DFT results

| formula | symmetry | system | functional | remark | result |
|---|---|---|---|---|---|
| AgRh2Sn2 | P4/mbm, tetragonal | - | r2SCAN meta-GGA | - | unit-cell edge length a 7.571 angstrom; cell parameter along the c axis 3.077 angstrom; calculated density 10.38 g/cm^3; average distance from each atom to its closest neighbor 2.713 angstrom; minimum atomic pair distance r_min 2.660 angstrom |
| AsCu5Sn | P4/mmm, tetragonal | point defect Pb_As, substituted fraction x = 1/4 | mTASK | - | density of states N(E) averaged over approximately E_F ± 0.4 eV 0.267 states/eV per atom |
| F2NpO2 | R-3m, rhombohedral | 2D slab, layer number N = 1 | mBEEF | - | theoretical band gap E_g 0.69 eV |
| Ge3NTi5 | P63/mcm, hexagonal | point defect S_N, substituted fraction x = 1/4 | r2SCAN meta-GGA | doubtful: the average over energy may be far from the value at the Fermi level itself, and can even change the other way | density of states N(E) averaged over approximately E_F ± 0.4 eV 0.552 states/eV per atom |
| BeTe | F-43m, cubic | point defect Fe_Be, substituted fraction x = 1/16 | PET-OMat-S (machine-learned potential) | - | ΔE_sub 1.60 eV |
| MgLaCuGa | F-43m | neutral Ga vacancy, 32-atom cell, from the pure elements | r2SCAN meta-GGA | doubtful | energy of formation 1.09 eV |
| Y3Pd3ZnCd2 | Amm2 | - | PET-MAD-S 1.6 (machine-learned potential) | - | K_0 79 GPa |
| Ga3La | C2/m, monoclinic | point defect Zn_Ga (site 3 of 3), substituted fraction x = 1/24 | DFT (PBEsol) | - | density of states N(E) averaged over approximately E_F ± 0.4 eV 0.267 states/eV per atom |
| GeNbSi3Ti3 | Pm, monoclinic | neutral point defect V_Si (site 2 of 3), supercell size: 32 atoms | HSE06 hybrid DFT | - | density of states N(E) averaged over approximately E_F ± 0.4 eV 0.468 states/eV per atom |
| monoclinic LaO4Ta | - | (001) slab, 11.5-Å-thick slab | HSE06 hybrid DFT | - | theoretical lowest direct bandgap 5.476 eV |
| F3Li2Rb | I4/mmm, tetragonal | neutral point defect V_F (4-fold site), supercell size: 30 atoms | r2SCAN meta-GGA | - | total spin magnetic moment of the cell 1 Bohr magnetons; largest local magnetic moment (spin contribution) 0.015 Bohr magnetons |
| La2WN4 | Fddd | - | HSE06 hybrid DFT | - | E_f -1.24 eV per atom |
| CMgN2 | P63/mmc, hexagonal | (11-20) slab, 4.9-Å-thick slab | WC | - | IP 4.81 eV |
| IrNb5Rh4 | P4/mmm, tetragonal | (110) slab, 4.0-Å-thick slab | DFT (PBEsol) | - | surface energy γ 2.74 J m⁻² |
| MoCuAl2 | Cmmm | - | DFT-LDA | - | density of states N(E) averaged over approximately E_F ± 0.4 eV 0.398 states/eV per atom |
| sodalite-type Al6Ca4O13 | - | point defect Ti_Ca, substituted fraction x = 1/8 | TASK | - | total spin magnetic moment of the cell 2 Bohr magnetons; largest local magnetic moment (spin contribution) 1.735 Bohr magnetons |
| Hf5N5Ti | C2/m, monoclinic | (100) slab, 4.7-Å-thick slab | HSE06 hybrid DFT | - | density of states N(E) averaged over approximately E_F ± 0.2 eV 0.410 states/eV per atom |
| 2H-BaNiO3 | - | (11-20) slab, 8.4-Å-thick slab | HSE06 hybrid DFT | - | surface energy γ 0.95 J m⁻² |
| Cu2Ni3Ge2 | R-3m | - | r2SCAN+rVV10 | - | density of states N(E) averaged over approximately E_F ± 0.4 eV 0.434 states/eV per atom |
| GeI3Tl | Pnma, orthorhombic | neutral point defect V_Ge, supercell size: 40 atoms | r2SCAN meta-GGA | - | theoretical largest spacing between adjacent energy levels near the Fermi level 1.958 eV; theoretical energy of the lowest unoccupied state relative to the highest occupied state 0.209 eV |
| FO3SeY | P21/c, monoclinic | (001) slab, 7.0-Å-thick slab | DFT-LDA | - | IP 6.87 eV |
| WIr2Al | P4/mmm | - | r2SCAN meta-GGA | - | unit-cell edge length a 2.838 angstrom; cell parameter along the c axis 7.022 angstrom; calculated density 17.48 g/cm^3; average distance from each atom to its closest neighbor 2.626 angstrom; Ir–neighbour distance averaged over the 12 closest atoms 2.725 angstrom |
| HfMoO4 | Cmmm, orthorhombic | neutral point defect V_Hf, supercell size: 24 atoms | r2SCAN meta-GGA | - | avg. 1NN radial relaxation around the defect (+ outward, − inward) 0.249 angstrom; greatest distance moved by any host atom 0.322 angstrom |
| Au2Nb | I4/mmm, tetragonal | neutral point defect Nb_Au, supercell size: 27 atoms | revTPSS | - | density of states N(E) averaged over approximately E_F ± 0.4 eV 0.680 states/eV per atom |
| IrTa | Pmma, orthorhombic | (001) slab, 14.4-Å-thick slab | vdW-DF-cx | - | work function Φ 4.27 eV |
| As2BaCaCd | Cmc21, orthorhombic | (100) slab, 4.4-Å-thick slab | r2SCAN+rVV10 | - | conduction band minimum below the vacuum level 1.74 eV |
| Cl2MnN2 | C2/m, monoclinic | neutral point defect Cl_N, supercell size: 35 atoms | MS0 | not the ground state | total spin magnetic moment of the cell 37 Bohr magnetons; largest local magnetic moment (spin contribution) 4.561 Bohr magnetons |
| CoNi3Pt4 | P1, triclinic | - | EAM (force field) | - | K_0 218 GPa |
| InNbO3 | - | neutral point defect V_In in a sheet, supercell size: 30 atoms | r2SCAN meta-GGA | - | z_max − z_min of the atomic positions 5.113 angstrom; avg. 1NN radial relaxation around the defect (+ outward, − inward) 0.103 angstrom; greatest distance moved by any host atom 0.430 angstrom |
| AlInGa2PSb3 | Pm | Ge substituting for Ga (next to 2 P and 2 Sb), 1 in 8 | DFT (PBEsol) | - | theoretical largest spacing between adjacent energy levels near the Fermi level 0.219 eV; theoretical energy of the lowest unoccupied state relative to the highest occupied state 0.000 eV |
| CsKIn2F6 | R3 | - | DFT (PBEsol) | - | harmonic mean of the directional hole effective masses 1.621 m0; shear modulus (VRH average) 9.97 GPa; E_VRH 27.29 GPa; highest Γ-point phonon frequency of the simulation cell 449.4 cm^-1; ΔH_mix relative to KInF3 (R-3) and CsInF3 (R-3) 7.525 meV/atom; Poisson's ratio from the Hill-averaged bulk and shear moduli 0.368 |
| Ga4Mg2Y | C2/c, monoclinic | (100) slab, 8.1-Å-thick slab | HISS | doubtful: it includes the strain energy of another functional's geometry | surface energy γ 1.02 J m⁻² |